In-Ga-Zn oxide (amorphous, 2:1:1 metal atomic ratio), O atom (neighbours Ga at 1.96 Å (which has 5 O), Zn at 1.98 Å (4 O), Zn at 2.13 Å (5 O), In at 2.14 Å (6 O); 2.62 Å from the defect) at interstitial H (charge -1; as H on metal; nearest metals Ga at 1.6 Å, In at 2.6 Å, Ga at 2.7 Å, Zn at 2.7 Å and Ga at 2.8 Å) by HSE06 on r2SCAN geometries (remark: such values missed their lab check; a learned potential made the glass; usually not the lowest form at this charge) → nuclear quadrupole coupling constant C_Q of ¹⁷O 2.71 MHz, EFG tensor asymmetry 0.60
amorphous GaZnO_x (Ga/Zn = 1/2), O atom (of a hydroxyl; neighbours Zn at 1.88 Å (which has 4 O), Zn at 1.90 Å (3 O); H at 0.973 Å; 0.97 Å from the defect) at interstitial H (charge -1; as a hydroxyl; nearest metals Zn at 2.4 Å, Zn at 2.4 Å, Ga at 2.5 Å, Zn at 2.9 Å and Zn at 3.1 Å) by LAK on r2SCAN geometries (remark: such values missed their lab check; a learned potential made the glass; metals trap two of the electrons, and in HSE06 such forms are almost never as stable as charge +1; includes a lasting rearrangement of the glass) → nuclear quadrupole coupling constant C_Q of ¹⁷O -6.64 MHz, EFG tensor asymmetry 0.67
amorphous In-Ga oxide (In:Ga = 1:2), O atom (bonded to 1 In and 2 Ga; 3.11 Å from the defect) at an O vacancy (charge 0; the missing O was bonded to 1 In and 2 Ga; nearest metals In at 1.7 Å, Ga at 1.8 Å, Ga at 2.8 Å, Ga at 3.1 Å and In at 3.3 Å) by HSE06 on r2SCAN geometries (remark: such values missed their lab check; a learned potential made the glass; includes a lasting rearrangement of the glass) → nuclear quadrupole coupling constant C_Q of ¹⁷O 5.17 MHz
In-Ga-Zn oxide (amorphous, 2:1:3 metal atomic ratio), O atom (bonded to 1 In, 1 Ga and 2 Zn; 3.71 Å from the defect) at interstitial H (charge +1; as a hydroxyl; nearest metals Zn at 2.4 Å, Zn at 2.5 Å, In at 2.5 Å, Ga at 2.7 Å and In at 2.7 Å) by r2SCAN (remark: such values missed their lab check; a learned potential made the glass; includes a lasting rearrangement of the glass; the sign means little, as η is near 1) → nuclear quadrupole coupling constant C_Q of ¹⁷O -3.25 MHz, EFG tensor asymmetry 0.92
amorphous Ga-Zn oxide (Ga:Zn = 5:1), O atom (bonded to 1 Ga and 2 Zn; 3.96 Å from the defect) at an O vacancy holding one H (charge +1; as H on metal; the missing O was bonded to 3 Ga; nearest metals Ga at 1.7 Å, Ga at 2.7 Å, Ga at 2.8 Å, Ga at 3.1 Å and Ga at 3.4 Å) by r2SCAN (remark: such values missed their lab check; a learned potential made the glass) → nuclear quadrupole coupling constant C_Q of ¹⁷O 5.03 MHz, EFG tensor asymmetry 0.67
glassy In2O3, O atom (bonded to 3 In; 3.56 Å from the defect) at interstitial H (charge -1; as H on metal; nearest metals In at 1.9 Å, In at 2.7 Å, In at 2.9 Å, In at 3.1 Å and In at 3.2 Å) by r2SCAN (remark: such values missed their lab check; a learned potential made the glass; usually not the lowest form at this charge; the sign means little, as η is near 1) → nuclear quadrupole coupling constant C_Q of ¹⁷O -3.53 MHz, EFG tensor asymmetry 0.97
In-Ga-Zn oxide (amorphous, 1:2:1 metal atomic ratio), O atom (bonded to 3 In and 1 Ga; to 3 In without the defect; 2.99 Å from the defect) at interstitial H (charge -1; as H on metal; nearest metals Zn at 1.6 Å, Ga at 1.8 Å, Ga at 2.6 Å, Ga at 3.2 Å and In at 3.2 Å) by r2SCAN (remark: such values missed their lab check; a learned potential made the glass; usually not the lowest form at this charge; includes a lasting rearrangement of the glass) → nuclear quadrupole coupling constant C_Q of ¹⁷O 1.85 MHz, EFG tensor asymmetry 0.78
amorphous GaZnO_x (Ga/Zn = 2/1), O atom (bonded to 2 Ga and 1 Zn; 2.92 Å from the defect) at an O vacancy holding one H (charge -1; as H on metal; the missing O was bonded to 2 Ga and 1 Zn; nearest metals Ga at 1.4 Å, Zn at 1.8 Å, Ga at 2.2 Å, Ga at 3.1 Å and Ga at 3.2 Å) by LAK on r2SCAN geometries (remark: such values missed their lab check; a learned potential made the glass; metals trap two of the electrons) → nuclear quadrupole coupling constant C_Q of ¹⁷O 5.07 MHz